First-principles data

- amorphous organosilicate dielectric (SiCOH) averaging 0.67 methyl groups per silicon atom (simulated as Si₂₇C₁₈O₄₅H₅₄), reaction Si-O + HBr → Si-Br + H-O of one molecule with one Si-O bond, for one 1.63 Å Si–O bond selected for low transition-state energy, attacked Si coordinated by 3 O and 1 C, leaving O by 2 Si, Si–O–Si angle 140°: r2SCAN+rVV10 (remark: the glass is a bond-switching model; rough, as the saddle's unstable mode wasn't resolved) zero-point correction to ETS, with the free gas and the empty glass as reference 0.13 eV
- a-SiO₂, reaction Si-O + HBr → Si-Br + H-O of one molecule with one Si-O bond, one bond selected for low ETS, r = 1.63 Å, CN(attacked Si) = 4 O, CN(leaving O) = 2 Si, θ(Si–O–Si) = 122°: r2SCAN+rVV10 (remark: a learned potential made the glass; rough, as the saddle's unstable mode wasn't resolved) zero-point correction to ETS, with the free gas and the empty glass as reference 0.12 eV
- a-Si₄O₅N₂, reaction Si-N + HF → Si-F + H-N of one molecule with one Si-N bond, N bound to 3 Si is displaced from Si with 2 O and 2 N ligands, at a single representative 1.73 Å bond forming Si–N–Si angles of 107° and 129°: r2SCAN+rVV10 (remark: a learned potential made the glass; the attacked bond doesn't fully break) zero-point correction to ETS, with the free gas and the empty glass as reference -0.01 eV, zero-point contribution to the energy of reaction (referenced to the isolated molecule and pristine glass) 0.13 eV
- a-GeS₂, reaction Ge-S + HF → Ge-F + H-S of one molecule with one Ge-S bond, one bond selected for low ETS, r = 2.35 Å, CN(attacked Ge) = 2 S, CN(leaving S) = 2 Ge, θ(Ge–S–Ge) = 83°: r2SCAN+rVV10 (remark: a learned potential made the glass; the attacked bond doesn't fully break) zero-point correction to ETS, with the free gas and the empty glass as reference -0.05 eV, zero-point contribution to the energy of reaction (referenced to the isolated molecule and pristine glass) 0.02 eV